Computed values

KNi2Se2 (space group I4/mmm), (100) surface, 7.8 Å film
functional: BLYP
N(E) within ~0.2 eV of EF: 1.329 states/eV per atom

trigonal In3Al2GaN6 (indium aluminum gallium nitride) (space group P31m, No. 157)
functional: r²SCAN
electron effective mass m*: 0.15 m0

CrBr2 (space group C2/m), sheet, 1 layer
functional: MACE-MPA-0+D3(BJ) (machine-learned potential)
remark: not the ground state
cleavage energy: 0.27 J/m2

PbO-type FeTe, freestanding sheet, 3-layer
functional: PBE+D3(BJ)
N(E) within ~0.2 eV of EF: 0.621 states/eV per atom
spin polarisation in the vicinity of the Fermi level: 19.33 %
largest local spin magnetic moment μ_spin: 2.046 μ_B

Cd3Sb2P4 (space group P-43m)
functional: SevenNet-0 (machine-learned potential)
cell volume per atom: 27.0 A^3/atom

tetragonal NaZnSb (sodium zinc antimonide) (space group P4/nmm, No. 129), (1 0 0) face, 4.4 Å thick film
functional: RPBE
ionization potential (IP): 3.03 eV

BaCaW2O8 (space group I-4), Sr substituting for Ca, 1 in 4
functional: GGA-PBEsol
calculated largest gap near EF: 4.298 eV
calculated occupied-unoccupied gap: 4.298 eV

trigonal Mg2CdZnTe4 (magnesium cadmium zinc telluride) (space group P3m1, No. 156)
functional: GGA-PBEsol
lattice parameter a: 4.487 Å
lattice constant c: 14.78 Å

triclinic Se5S4 (space group P1, No. 1)
functional: LDA
remark: doubtful: it includes the strain energy of another functional's geometry
formation energy per atom: 0.00 eV/atom

WMo3N4 (space group P-6m2), neutral N vacancy (next to 6 Mo), 32-atom cell, from the pure elements
functional: PET-OMAD-S (machine-learned potential)
formation enthalpy: 1.69 eV

triclinic SbI3Cl7F (space group P1, No. 1)
functional: SevenNet-0+D3(BJ) (machine-learned potential)
shear modulus (VRH average): 3.70 GPa
Hill-averaged Young's modulus: 9.71 GPa
highest zone-center phonon frequency of the computed cell: 558.2 1/cm
E_mix (ref. SbI3Cl8 and SbI3F8, both P-1): -9.056 meV/atom
Poisson's ratio (Hill): 0.315

trigonal HfTe2 (hafnium telluride) (space group P-3m1, No. 164)
functional: PBE+D3(BJ)
cell volume per atom: 28.5 A^3/atom

monoclinic Ga4Te2SeS (space group Cm, No. 8), freestanding sheet, 1 layer thick
functional: PET-OMat-S+D3(BJ) (machine-learned potential)
formation energy per atom: -0.39 eV/atom

cubic CaCr2S4 (calcium chromium sulfide) (space group Fd-3m, No. 227)
functional: PET-OMat-S (machine-learned potential)
cell volume per atom: 21.0 A^3/atom

orthorhombic intermetallic TiW (space group Cmmm, No. 65)
functional: GGA-PBEsol
remark: doubtful: it includes the strain energy of another functional's geometry
formation energy per atom: -0.02 eV/atom

cubic CoFe2O4 (cobalt iron oxide) (space group Fd-3m, No. 227)
functional: PBE+U
largest local spin magnetic moment μ_spin: 4.210 μ_B